Computed values

Task: estimate the DFT (r2SCAN) result for the (010) surface of Si5C3 (Cm) (6.4 Å film).
Answer: electron affinity 4.9 eV

Q: What does r2SCAN+D3(BJ) give for a freestanding sheet of 1T-tin diselenide (P-3m1, no. 164) (1L)?
A: The electron affinity is 5.3 eV.
As measured, SnSe2 (P-3m1) has an electron affinity of 5.18 eV (n-type).

Task: estimate the DFT (PBEsol) result for a (0001) slab of β-silicon nitride (P6$_{3}$/m, no. 176) (t$_{film}$ = 4.4 Å).
Answer: electron affinity 4.6 eV
Experimentally, Si3N4 (amorphous) has an electron affinity of 2 eV.

Q: What does DFT (r2SCAN) give for a (010) slab of orthorhombic tin monosulfide (Pnma, no. 62) (t$_{film}$ = 8.0 Å)?
A: The electron affinity is 4.0 eV.
In the lab, SnS (Pnma) shows an electron affinity of 3.65 eV (single crystal, 300 K, XPS and IPES).

Q: What does hybrid DFT (HSE06) give for a freestanding sheet of ordered GeSe$_{0.75}$S$_{0.25}$?
A: The electron affinity is 3.1 eV.

Q: What does optB86b-vdW give for a freestanding sheet of InSbSeTe$_{2}$ (R3m, no. 160) (2-layer) (remark: doubtful)?
A: The electron affinity is 5.3 eV.

Task: estimate the r2SCAN+rVV10 result for S substituting for Se in a sheet of HfZr2Se6 (1 in 24).
Answer: electron affinity 5.1 eV

Task: estimate the DFT (PBE) result for a freestanding sheet of bismuth sulfide.
Answer: electron affinity 4.5 eV

Task: estimate the r2SCAN+D3(BJ) result for a sheet of Ga2TeSe (R3m) (1 layer) (remark: doubtful).
Answer: electron affinity 4.0 eV

Q: What does DFT (PBE) give for a (11-20) slab of ordered Mg$_{0.5}$Zn$_{0.5}$O (R-3m, no. 166) (t$_{film}$ = 6.0 Å)?
A: The electron affinity is 3.5 eV.

Task: estimate the DFT (r2SCAN) result for a (11-20) slab of NaBiTe$_{2}$ (R3m, no. 160) (t$_{film}$ = 7.9 Å).
Answer: electron affinity 3.9 eV

Q: What does DFT (PBE) give for the (11-20) surface of CuPt-ordered Ga2AsSb (R3m) (6.4 Å film)?
A: The electron affinity is 4.6 eV.